{"compound": "the gas-phase dissociative electron attachment e⁻ + MoCp(OH) → MoCp + OH⁻", "method": "B2GP-PLYP-D3(BJ)//ωB97X-D3(BJ)", "remark": "not checked against measurements", "thermochemical reaction threshold ΔE(0 K) [eV]": 3.78}
{"compound": "the gas-phase dissociative ionization e⁻ + Me-amd → CH3NC(CH3)N⁺ (rearranged) + CH3 + 2 e⁻", "system": "parent molecule: the neutral radical of the N,N'-dimethylacetamidinato ligand", "method": "r²SCAN-D4//ωB97X-D3(BJ)", "remark": "not checked against measurements", "thermochemical reaction threshold ΔE(0 K) [eV]": 9.51}
{"compound": "gas-phase dissociative electron attachment e⁻ + CoEt(CO)3 → Co(CO)3 + C2H5⁻", "method": "B2GP-PLYP-D3(BJ)//ωB97X-D3(BJ)", "remark": "not checked against measurements; the double hybrid and the other functionals disagree; spin-contaminated", "thermochemical reaction threshold ΔE(0 K) [eV]": 3.83}
{"compound": "the gas-phase ion-pair formation e⁻ + BCl(OH) → BCl⁺ + OH⁻ + e⁻", "method": "ωB97M-V//ωB97X-D3(BJ)", "remark": "not checked against measurements", "thermochemical reaction threshold ΔE(0 K) [eV]": 12.76}
{"compound": "the gas-phase dissociative ionization e⁻ + InMe2(OH2) → InMe2⁺ + H2O + 2 e⁻", "method": "PBE0-D3(BJ)//ωB97X-D3(BJ)", "remark": "not checked against measurements", "thermochemical reaction threshold ΔE(0 K) [eV]": 6.08}
{"compound": "gas-phase dissociative ionization e⁻ + Si(iPr)F2 → Si(iPr)F⁺ + F + 2 e⁻", "method": "r²SCAN-D4//ωB97X-D3(BJ)", "remark": "not checked against measurements", "thermochemical reaction threshold ΔE(0 K) [eV]": 13.47}
{"compound": "gas-phase ion-pair formation e⁻ + InMe2(NEt2) → InMe2⁻ + NEt2⁺ (rearranged) + e⁻", "method": "r²SCAN-D4//ωB97X-D3(BJ)", "remark": "not checked against measurements", "thermochemical reaction threshold ΔE(0 K) [eV]": 6.47}
{"compound": "process AlCl₂(NSi₂H₆)(g) + e⁻ → AlCl₂(g) + NSi₂H₆⁺(g, rearranged) + 2e⁻", "method": "PBE0-D3(BJ)//ωB97X-D3(BJ)", "remark": "not checked against measurements", "thermochemical reaction threshold ΔE(0 K) [eV]": 10.44}
{"compound": "EI fragmentation of gaseous Si(OH) to Si⁺ (Si(OH) + e⁻ → Si⁺ + OH + 2e⁻)", "method": "r²SCAN-D4//ωB97X-D3(BJ)", "remark": "not checked against measurements", "thermochemical reaction threshold ΔE(0 K) [eV]": 13.27}
{"compound": "gas-phase DI channel e⁻ + CHBrI → 2e⁻ + CHI⁺ + Br", "method": "ωB97M-V//ωB97X-D3(BJ)", "remark": "not checked against measurements", "thermochemical reaction threshold ΔE(0 K) [eV]": 11.63}
{"compound": "dissociative electron attachment to gas-phase IrCl₃(NH₂) yielding IrCl₂(NH₂)⁻ + Cl", "method": "ωB97M-V//ωB97X-D3(BJ)", "remark": "not checked against measurements", "thermochemical reaction threshold ΔE(0 K) [eV]": -0.15}
{"compound": "dissociative electron attachment to gas-phase SF₂Cl yielding SF₂⁻ + Cl", "method": "PBE0-D3(BJ)//ωB97X-D3(BJ)", "remark": "not checked against measurements", "thermochemical reaction threshold ΔE(0 K) [eV]": -0.23}
{"compound": "gas-phase DI channel e⁻ + SiHFBr → 2e⁻ + SiFBr⁺ + H", "method": "ωB97M-V//ωB97X-D3(BJ)", "remark": "not checked against measurements", "thermochemical reaction threshold ΔE(0 K) [eV]": 11.61}
{"compound": "gas-phase ion-pair formation e⁻ + WO2(OH)(OtBu) → WO2(OtBu)⁺ + OH⁻ + e⁻", "method": "B2GP-PLYP-D3(BJ)//ωB97X-D3(BJ)", "remark": "not checked against measurements", "thermochemical reaction threshold ΔE(0 K) [eV]": 11.61}
{"compound": "the gas-phase dissociative ionization e⁻ + HfMeF → HfMe⁺ + F + 2 e⁻", "method": "PBE0-D3(BJ)//ωB97X-D3(BJ)", "remark": "not checked against measurements; the spin-orbit correction may lower a closed shell slightly too much", "thermochemical reaction threshold ΔE(0 K) [eV]": 13.02}
{"compound": "dissociative electron attachment to gas-phase YH₂(OH) yielding YH(OH)⁻ + H", "method": "r²SCAN-D4//ωB97X-D3(BJ)", "remark": "not checked against measurements", "thermochemical reaction threshold ΔE(0 K) [eV]": 2.25}
{"compound": "dissociative electron attachment to gas-phase MoCl₂(CO) yielding MoCl(CO)⁻ + Cl", "method": "PBE0-D3(BJ)//ωB97X-D3(BJ)", "remark": "not checked against measurements; a ground state's spin is unsure", "thermochemical reaction threshold ΔE(0 K) [eV]": 2.10}
{"compound": "electron-impact dissociative attachment of MoH₂Cl gas forming MoHCl and H⁻", "method": "r²SCAN-D4//ωB97X-D3(BJ)", "remark": "not checked against measurements", "thermochemical reaction threshold ΔE(0 K) [eV]": 1.80}
{"compound": "gas-phase dissociative electron attachment e⁻ + Ta(NtBu)H3 → TaH3 + NtBu⁻", "method": "CCSD(T)//ωB97X-D3(BJ)", "remark": "not checked against measurements", "thermochemical reaction threshold ΔE(0 K) [eV]": 6.50}
{"compound": "F⁻ + CF₂OCFCF₂⁺ ion-pair channel of gas-phase CF₃OCF=CF₂ under electron impact", "system": "parent molecule: perfluoro(methyl vinyl ether)", "method": "ωB97M-V//ωB97X-D3(BJ)", "remark": "not checked against measurements", "thermochemical reaction threshold ΔE(0 K) [eV]": 10.07}
{"compound": "the gas-phase dissociative ionization e⁻ + CuMe2 → CuMe⁺ + CH3 + 2 e⁻", "method": "ωB97M-V//ωB97X-D3(BJ)", "remark": "not checked against measurements; the double hybrid and the other functionals disagree", "thermochemical reaction threshold ΔE(0 K) [eV]": 9.79}
{"compound": "the gas-phase dissociative electron attachment e⁻ + BBr2I → BBr2⁻ + I", "method": "ωB97M-V//ωB97X-D3(BJ)", "remark": "not checked against measurements", "thermochemical reaction threshold ΔE(0 K) [eV]": 1.69}
{"compound": "dissociative electron attachment to gas-phase TaHCl₃ yielding TaCl₃⁻ + H", "method": "r²SCAN-D4//ωB97X-D3(BJ)", "remark": "not checked against measurements; a ground state's spin is unsure", "thermochemical reaction threshold ΔE(0 K) [eV]": 1.52}
{"compound": "gas-phase dissociative ionization e⁻ + AcOMe → OAc + CH3⁺ + 2 e⁻", "system": "parent molecule: methyl acetate", "method": "PBE0-D3(BJ)//ωB97X-D3(BJ)", "thermochemical reaction threshold ΔE(0 K) [eV]": 13.53}